Simulation summary

titanium copper oxide (Ti4Cu3O12) in Im-3, no. 204, neutral interstitial O (O_i), 38-atom supercell by optB88-vdW -> mean density of states in a window of roughly ±0.4 eV centred on E_F 0.303 states/eV per atom
intermetallic Fe4Pt2Pd in I4mm, no. 107 by r2SCAN meta-GGA -> mean density of states in a window of roughly ±0.4 eV centred on E_F 0.673 states/eV per atom, spin polarisation in the vicinity of the Fermi level -33.04 %, maximum local spin moment 3.050 μB